DFT results

Calculations on Ti2Ge (space group P63/mmc) with r²SCAN yield a formation energy of -0.61 eV/atom.
Calculations on NbWSiGe (space group Pmm2) with r²SCAN yield a formation energy of -0.07 eV/atom.
With SevenNet-0 (machine-learned potential), we obtain for In2Co2Ge (space group P-3m1) a formation energy of -0.05 eV/atom.
Calculations on Re2WS5Te (space group Cm) with HSE06+D3(BJ) yield a formation energy of -0.54 eV/atom.
Calculations on Zr3Hf3C (space group P1) with r²SCAN yield a formation energy of -0.28 eV/atom.
With r²SCAN, we obtain for ZnBa3O4 (space group Cmmm) a formation energy of -2.21 eV/atom.
With HSE06, we obtain for HfK2H6 (space group P-62m) a formation energy of -0.39 eV/atom.
Calculations on Mo3WS6Te2 (space group P3m1) with r²SCAN (remark: doubtful: it includes the strain energy of another functional's geometry) yield a formation energy of -0.71 eV/atom.